Computed values

1. amorphous In-Zn oxide (In:Zn = 5:1), In atom (neighbours O at 2.05, 2.08, 2.15, 2.43 and 2.45 Å; H at 1.90 Å; nearest metal In at 3.13 Å; 1.9 Å from the defect) at an O vacancy holding one H (charge +1; as H on metal; the missing O was bonded to 4 In; nearest metals In at 2.0 Å, In at 2.3 Å, In at 2.5 Å, In at 2.9 Å and Zn at 3.4 Å): LAK ΔSCF on r2SCAN geometries (remark: not checked against measurements; a learned potential made the glass; without the cell's charged background, about 0.2 eV higher per unit of positive charge) ΔBE(In 3d) relative to the In mean in the defect-free film -0.12 eV
2. amorphous indium-gallium oxide (1:1 In:Ga), metal with a share of the trapped electrons at an O vacancy (charge 0): LAK ΔSCF on r2SCAN geometries (remark: not checked against measurements; a learned potential made the glass; some sites may ionize in a larger cell; some sites aren't minima in HSE06; some sites include a lasting rearrangement of the glass) average In 3d chemical shift for indium bonded to 5 O (7 sites, relative to the mean indium binding energy in the defect-free film) -0.43 eV
3. amorphous phase of In-Ga-Zn-O with 5:1:3 cation stoichiometry, In atom (neighbours O at 2.06, 2.11, 2.24, 2.26 and 2.44 Å; H at 1.86 Å; nearest metal Zn at 3.13 Å; 1.86 Å from the defect) at an O vacancy holding two H (charge +2; as one H on metal and a hydroxyl; the missing O was bonded to 2 In and 2 Zn; nearest metals In at 1.9 Å, Zn at 2.1 Å, Zn at 2.2 Å, In at 2.6 Å and Zn at 3.7 Å): HSE06 ΔSCF on r2SCAN geometries (remark: not checked against measurements; a learned potential made the glass; without the cell's charged background, about 0.2 eV higher per unit of positive charge) ΔBE(In 3d) relative to the In mean in the defect-free film 0.18 eV
4. amorphous indium-zinc oxide (1:3 In:Zn), In atom (with a share of the trapped electrons; neighbours O at 2.12, 2.17, 2.25 and 2.30 Å; nearest metal In at 2.85 Å; 4.11 Å from the defect) at interstitial H (charge -1; as a hydroxyl; nearest metals Zn at 2.5 Å, In at 2.5 Å, Zn at 2.6 Å, In at 2.7 Å and Zn at 2.7 Å): HSE06 ΔSCF on r2SCAN geometries (remark: not checked against measurements; a learned potential made the glass; it may ionize in a larger cell; metals trap two of the electrons, and in HSE06 such forms are almost never as stable as charge +1; without the cell's charged background, about 0.2 eV higher per unit of positive charge) ΔBE(In 3d) relative to the In mean in the defect-free film -0.75 eV
5. amorphous phase of In-Ga-Zn-O with 2:1:1 cation stoichiometry, In atom (with a share of the trapped electrons; neighbours O at 2.06, 2.16 and 2.19 Å; nearest metal Ga at 2.66 Å; 1.88 Å from the defect) at an O vacancy holding one H (charge -1; as H on metal; the missing O was bonded to 1 In, 1 Ga and 1 Zn; nearest metals Ga at 1.5 Å, In at 1.9 Å, Zn at 2.4 Å, Ga at 3.4 Å and Ga at 3.6 Å): r2SCAN ΔSCF (remark: not checked against measurements; a learned potential made the glass; it may ionize in a larger cell; metals trap two of the electrons, and in HSE06 such forms are almost never as stable as charge +1; without the cell's charged background, about 0.2 eV higher per unit of positive charge) ΔBE(In 3d) relative to the In mean in the defect-free film -0.52 eV
6. amorphous In-Ga-Zn oxide (In:Ga:Zn = 5:1:6), In atom (with a share of the trapped electrons; neighbours O at 2.07, 2.17 and 2.18 Å; nearest metal In at 2.89 Å; 1.57 Å from the defect) at an O vacancy with one H 2.6 Å away (charge -1; as H on metal; the missing O was bonded to 2 In and 2 Zn; the metals nearest to the vacant site are In at 1.6 Å, In at 1.9 Å, Zn at 2.6 Å, Zn at 2.7 Å and Zn at 2.9 Å): HSE06 ΔSCF on r2SCAN geometries (remark: not checked against measurements; a learned potential made the glass; it may ionize in a larger cell; metals trap two of the electrons, and in HSE06 such forms are almost never as stable as charge +1; without the cell's charged background, about 0.2 eV higher per unit of positive charge) ΔBE(In 3d) relative to the In mean in the defect-free film -0.67 eV